monoclinic hafnia, Ba replacing Hf adjacent to Nb replacing Hf (Ba(Hf)–Nb(Hf)), most stable geometry for each charge state; HSE06 hybrid DFT (remark: it may have changed its form; not checked against measurements); change in defect formation energy at -2% biaxial strain in the (001) plane for charge state -1, with the Fermi level at the VBM: 624 meV
the reaction N2H4* → 2 NH2* on Rh(211) precovered with 2.8 CH2CHCH2 per nm², 1.07 nm² cell; RPBE//rev-vdW-DF2 (remark: any barrier to entering the layer is left out); transition-state energy referenced to the vapor-phase reactant: 0.27 eV
tetragonal STO, Os replacing Ti (Os(Ti)), charge -1, spin 1/2, about C4h symmetry, nucleus: Ti with 6 O at 1.85 to 2.02 Å, 3.87 Å from the atom with the most spin, mean of 2 alike; r2SCAN on HSE06 geometries (remark: some of the distortion may be the host's own); integrated spin magnetization in the atom's Voronoi volume: -0.021 electrons
amorphous indium zinc oxide with an atomic In:Zn ratio of 5:1, O atom (bonded to 3 In; 3.18 Å from the defect) at interstitial H (charge -1; as a hydroxyl; nearest metals In at 2.6 Å, In at 2.7 Å, In at 2.7 Å, In at 3.0 Å and In at 3.1 Å); r2SCAN meta-GGA (remark: such values missed their lab check; a learned potential made the glass; it may ionize in a larger cell; metals trap two of the electrons, and in HSE06 such forms are almost never as stable as charge +1; includes a lasting rearrangement of the glass); ¹⁷O quadrupolar coupling constant C_Q: 4.94 MHz; EFG asymmetry parameter η: 0.27
α-cristobalite SiO2(101) slab bearing 4.9 single silanols (≡Si-OH) per square nanometer of surface, band of the Si-O stretch of O bonded to Hf and Si (mixed with the Hf-O stretch of O bonded to Hf and Si; one mode per cell) at the reacting site after the step O-Hf(C5H5)(NMe2)(OH)* + H2O → O-Hf(C5H5)(OH)2* + HNMe2 (earlier: HfCp(NMe2)3 binds at O-H and loses NMe2 as HNMe2, then H2O replaces the grafted group's NMe2 with OH, releasing HNMe2), simulation cell of 1.6 nm²; DFT (PBEsol) (remark: not checked against measurements; the product may have lower forms); IR band intensity per simulation cell (electric field along the surface normal): 320 km/mol
orthorhombic PZO, Gd replacing Pb (Gd(Pb)), on the 4h site with 8 O neighbours at a mean 2.73 Å, elemental reservoirs; r2SCAN with HSE06 band edges (remark: the guest's 4f shell is frozen; not checked against measurements); defect formation energy E^f for a mid-gap Fermi level: -5.75 eV; lowest-formation-energy charge state at midgap: 1 e
W_Hf near the interface of monolayer WSe2 capped with amorphous HfO2, interface 1, depth 2.7 Å into a-HfO2, 7 oxygen neighbors; HSE06+D3(BJ) (remark: one site in one model; this method missed its lab check); ε_vert(+2 → +1) − E_VBM(monolayer WSe2): 1.60 eV; E_relax after vertical transition (+2 → +1): 1.03 eV; ε_vert(+1 → +2) − E_VBM(monolayer WSe2): -0.43 eV; E_relax after vertical transition (+1 → +2): 1.01 eV; ΔQ (+2/+1): 4.3 amu^½ Å
amorphous indium gallium oxide with an atomic In:Ga ratio of 2:1, Ga atom (bonded to 4 O; 2.94 Å from the defect) at an O vacancy (charge +2; the missing O was bonded to 3 In; nearest metals In at 2.3 Å, In at 2.6 Å, Ga at 2.9 Å, In at 3.3 Å and Ga at 3.4 Å); LAK on r2SCAN geometries (remark: such values missed their lab check; a learned potential made the glass); nuclear quadrupole coupling constant C_Q of ⁷¹Ga: 19.1 MHz
amorphous indium gallium oxide with an atomic In:Ga ratio of 1:5, O atom (bonded to 1 In and 2 Ga; 3.55 Å from the defect) at interstitial H (charge +1; as a hydroxyl; nearest metals Ga at 2.3 Å, Ga at 2.5 Å, Ga at 2.7 Å, In at 2.9 Å and In at 3.1 Å); HSE06 on r2SCAN geometries (remark: such values missed their lab check; a learned potential made the glass); ¹⁷O quadrupolar coupling constant C_Q: 4.58 MHz
amorphous oxide with a metal composition of In:Ga:Zn = 4:1:1, O atom (neighbours In at 2.02 Å (which has 5 O), In at 2.03 Å (6 O), Zn at 2.09 Å (5 O); 3.99 Å from the defect) at an O vacancy (charge +2; the missing O was bonded to 4 In; nearest metals In at 2.0 Å, In at 2.6 Å, In at 2.6 Å, In at 2.7 Å and In at 3.6 Å), broadening of 1 eV, energy axis shifted so the ZnO peak matches experiment; LAK with a full core hole on r2SCAN geometries (remark: not checked against measurements; a learned potential made the glass; includes a lasting rearrangement of the glass); peak absorption cross section at the oxygen K edge (1st peak out of 4): 0.79 Mb; O K-edge XAS peak cross-section (peak 2 of 4): 0.71 Mb; O K-edge XANES peak cross-section (peak 3 of 4): 0.65 Mb; O K-edge NEXAFS peak height (absolute cross section, 4th of 4 peaks): 0.41 Mb
pristine Pt(111), O atom (bonded to H and C, and to Pt of the surface) of intact adsorbed iPrOH, surface concentration Γ = 0.94 nm⁻²; r2SCAN ΔSCF on r2SCAN+rVV10 geometries (remark: not checked against measurements); core-level O 1s binding-energy shift (relative to O bonded to H and C in gaseous iPrOH, after adding the adsorbate-free surface's work function): -0.60 eV; initial-state part of the O 1s shift (relative to O bonded to H and C in gaseous iPrOH, after adding the adsorbate-free surface's work function): 2.74 eV; final-state (screening) part of the O 1s shift (relative to O bonded to H and C in gaseous iPrOH, after adding the adsorbate-free surface's work function): -3.34 eV
macedonite (PTO), Ar interstitial defect (Ar(i)), each chemical potential set to the energy per atom of the pure element; rev-vdW-DF2 with HSE06 band edges (remark: a lower state may be missing; the guest may have taken a host atom's site; not checked against measurements); defect formation energy E^f for a mid-gap Fermi level: 4.87 eV; lowest-formation-energy charge state at midgap: 0.00 e
the reaction N2H4* → NH2NH* + H* on Ru(0001) precovered with 2.9 tmm per nm², 1.02 nm² cell, tmm: trimethylenemethane; rev-vdW-DF2 (remark: this method missed its lab check on clean surfaces' barriers; any barrier to entering the layer is left out); transition-state energy referenced to the vapor-phase reactant: 0.07 eV
cubic nickel monoaluminide [No. 221], vacancy-mediated migration of Cr, Ni-site substitutional–vacancy pair, vacancy also on the Ni site; r2SCAN meta-GGA (remark: not checked against measurements); binding energy of the solute–vacancy pair (positive values mean binding): 0.10 eV
the reaction SiHBr* → SiBr* + H* on Si-terminated ZrSi2(021) (axes c < a < b); RPBE//rev-vdW-DF2; transition-state energy relative to the adsorbed reactant: 0.29 eV
amorphous gallium zinc oxide with an atomic Ga:Zn ratio of 2:1, O atom (bonded to 3 Ga at 1.80 to 2.04 Å), quenched sample no. 6, free of defects; HSE06 on r2SCAN geometries (remark: such values missed their lab check; a learned potential made the glass); ¹⁷O quadrupolar coupling constant C_Q: 6.05 MHz
amorphous In-Ga-Zn oxide (In:Ga:Zn = 1:3:6), O atom (bonded to 1 Ga and 3 Zn; 3.42 Å from the defect) at interstitial H (charge +1; as a hydroxyl; nearest metals Zn at 2.5 Å, Zn at 2.5 Å, Zn at 2.6 Å, Ga at 3.1 Å and In at 3.6 Å); HSE06 on r2SCAN geometries (remark: such values missed their lab check; a learned potential made the glass; includes a lasting rearrangement of the glass; the sign means little, as η is near 1); ¹⁷O quadrupolar coupling constant C_Q: -2.51 MHz
Cl/Al(111) at a coverage of 10.9 atoms/nm², recoil ejection of Cl from the surface, outermost Cl coordinated to 1 Al of the surface, one run after a 6.867 eV kick straight out along the normal, lateral cell area 0.83 nm², 0 K; r2SCAN molecular dynamics; increase in potential energy at t = 8.89 fs: 1.06 eV; increase in potential energy at t = 19.15 fs: 2.41 eV; increase in potential energy at t = 29.11 fs: 3.33 eV; increase in potential energy at t = 43.26 fs: 4.18 eV; increase in potential energy at t = 60.02 fs: 4.73 eV; increase in potential energy at t = 79.07 fs: 4.97 eV
the reaction SiHCl3* → SiHCl2* + Cl* on Si-terminated IrSi(011) (axes b < a < c) precovered with 7.6 Si per nm², 1.57 nm² cell; RPBE//rev-vdW-DF2 (remark: the clean surface's value is doubtful; the saddle is mainly another motion than the bond's breaking); ΔΔE_TS (covered − clean, each vs. gas phase): 0.38 eV
atomic N adsorbed on GaN(10-10), with one NH2 on each top Ga and one H on each top N, coverage 1.01 per nm²; ωB97M-V//r2SCAN+rVV10 (remark: not checked against measurements; at best metastable, as a reacted form is lower in r2SCAN+rVV10); energy of adsorption, negative when adsorption is favorable: -1.01 eV; E_ads (vs. ½ N2): 3.99 eV
amorphous oxide with a metal composition of In:Ga:Zn = 3:1:1, 98 O atoms, quenched sample no. 5, free of defects; HSE06 on r2SCAN geometries (remark: such values missed their lab check; a learned potential made the glass); ¹⁷O C_Q magnitude averaged over all sites: 3.62 MHz; mean oxygen-17 quadrupolar coupling magnitude C_Q for the 47 atoms with 3 metal nearest neighbours: 4.96 MHz; mean oxygen-17 quadrupolar coupling magnitude C_Q for the 51 atoms with 4 metal nearest neighbours: 2.38 MHz
amorphous In-Ga-Zn oxide (In:Ga:Zn = 10:1:1), In atom (bonded to 6 O; 3.74 Å from the defect) at interstitial H (charge -1; as H on metal; nearest metals In at 1.9 Å, In at 2.2 Å, Ga at 2.9 Å, Zn at 2.9 Å and In at 3.1 Å); r2SCAN meta-GGA (remark: such values missed their lab check, which had only other elements; a learned potential made the glass; usually not the lowest form at this charge); C_Q(¹¹⁵In): -203 MHz; EFG asymmetry parameter η: 0.40
zinc(II) oxide, Mo replacing Zn (Mo(Zn)), charge +3, spin 1/2, about Cs symmetry, nucleus: O with 1 Mo at 1.86 Å and 3 Zn at 2.10 to 2.20 Å, 1.86 Å from the atom with the most spin, mean of 2 alike; HSE06 hybrid DFT; oxygen-17 hyperfine interaction tensor eigenvalue closest to zero: 7.18 MHz; principal component of A(¹⁷O) with the second-largest magnitude: 8.23 MHz; largest-magnitude principal value of the ¹⁷O hyperfine tensor: -21.3 MHz; core-polarization contribution to the ¹⁷O isotropic hyperfine coupling constant: 4.88 MHz
amorphous gallium zinc oxide with an atomic Ga:Zn ratio of 1:1, Ga atom (neighbours O at 1.85, 1.89, 1.96 and 2.24 Å; H at 1.60 Å; nearest metal Ga at 2.89 Å; 1.6 Å from the defect) at an O vacancy holding one H (charge +1; as H on metal; the missing O was bonded to 2 Ga and 1 Zn; nearest metals Ga at 1.8 Å, Zn at 2.0 Å, Ga at 3.1 Å, Ga at 3.5 Å and Zn at 3.6 Å); HSE06 ΔSCF on r2SCAN geometries (remark: not checked against measurements; a learned potential made the glass; without the cell's charged background, about 0.2 eV higher per unit of positive charge); ΔEB(Ga 2p) with respect to the pristine-film Ga average: 0.27 eV
fluorinated m-ZrO2(-111), F areal density 18.0 × 10¹⁴ cm⁻², reaction Zr* + 4 F* + NMe3(g) → Zr vacancy + ZrF4(NMe3)(g) at a top Zr atom (originally bonded to 6 F; already out on the surface, 6.4 Å from its lattice site), 1.33 nm² supercell with the surface rebuilt; rev-vdW-DF2//r2SCAN+rVV10 (remark: not checked against measurements; the surface has many rebuilt forms, and lower ones may exist; the surface is metastable, as it has a lower form); energy of the overall reaction per atom removed: 0.96 eV
beta-gallium(III) oxide [No. 12], S replacing O (S(O)), charge +3, spin 1/2, on the O site with 3 Ga at a mean 1.91 Å, about C1 symmetry, nucleus: O with 1 S at 1.58 Å and 1 Ga at 2.02 Å, 1.58 Å from the atom with the most spin; DD-PBE0 on HSE06 geometries (remark: this charge is never the stable one); isotropic ¹⁷O HFCC: -19.7 MHz; ¹⁷O dipolar hyperfine coupling T (A∥ = a_iso + 2T): -31.2 MHz; electric quadrupole interaction constant eQV_zz/h of O-17: -9.31 MHz; integrated spin magnetization in the atom's Voronoi volume: 0.171 electrons
V_O with 2 added F near the a-ZrO2/a-Al2O3 interface, 0.1 Å into the a-Al2O3 from interface 1; HISS (remark: one site in one model; the defect moves or rebonds away from this site; a lower structure may be missing; its depth differs with its charge; not checked against measurements); −ΔE for the capture of 2 free F atoms, EF at midgap of a-ZrO2: 7.30 eV
monoclinic ZrO2 [P21/c], Cl on O's site next to F on O's site, charge -1, spin 1/2, on the O site with 3 Zr at a mean 2.09 Å and the O site with 3 Zr at a mean 2.09 Å, about C1 symmetry, nucleus: O with 4 Zr at 2.10 to 2.29 Å, 2.1 Å from the atom with the most spin; DD-PBE0 on HSE06 geometries (remark: this charge is never the stable one); isotropic ¹⁷O HFCC: 0.53 MHz; ¹⁷O dipolar hyperfine coupling T (A∥ = a_iso + 2T): -6.63 MHz; electric quadrupole interaction constant eQV_zz/h of O-17: 0.43 MHz; integrated spin magnetization in the atom's Voronoi volume: 0.073 electrons
reaction Ni(iPr-dad)2* → Ni(iPr-dad)* + iPr-dad* on Ni/Si-terminated NiSi(111) precovered with 1.3 N(CH3)2 per nm², 1.54 nm² cell, iPr-dad: 1,4-diisopropyl-1,4-diazabutadiene; harmonic transition-state theory on r2SCAN+rVV10//rev-vdW-DF2 (remark: the same calculation in rev-vdW-DF2 missed its lab check on clean surfaces' barriers; the barrier may be too high, as the path starts above the reactants' lowest state; any barrier to entering the layer is left out; DFT didn't follow the whole path; may be too fast, as any rise to the separated fragments isn't counted); log10 of the reactive sticking coefficient at 300 °C, neglecting site blocking by the layer: 0.0
the aqueous cleavage of the Si-Si bond of Si(OH)3-SiH2SiH3 (a cluster model of silicon) by HF, 3 further explicit waters, etchant at 1 mol/L, associative path; DLPNO-CCSD(T)/CBS//B3LYP-D4 plus ωB97M-V/SMD solvation (remark: this method missed its lab check; the change with temperature is unreliable); log₁₀(k_TST/s⁻¹) per bond (80 °C, [etchant] = 1 M): 0.2
SnF4(001), ligand transfer F* + Sn(acac)2 → acac* + SnF(acac), which hands acac to a top Sn atom (originally bonded to 6 F), cell area 1.65 nm²; r2SCAN+rVV10 (remark: the saddle covers only a later part of the step); ZPE correction to the activation energy (from the start of the reaction path): -0.01 eV; zero-point correction to the apparent activation barrier, measured from the separated reactants: 0.00 eV
adsorbed HF on Ir(100); rev-vdW-DF2 (remark: this method missed its lab check); Ead (negative = bound): -0.18 eV